DFT results

At the PET-OMat-S (machine-learned potential) level, TiGeSi (space group P2) (pressure: 8 GPa) shows a volume of 14 A^3/atom.

At the SevenNet-l3i5 (machine-learned potential) level, YLuAl2O6 (space group P-3m1) shows a volume of 12 A^3/atom.

According to SevenNet-l3i5 (machine-learned potential), Bi4PO4I (space group C2/m) (-0.75% biaxial strain in the (001) plane) has a volume of 20 A^3/atom.

At the MACE-MPA-0 (machine-learned potential) level, lanthanum yttrium oxide (LaYO3) (space group P-3m1) shows a volume of 15 A^3/atom.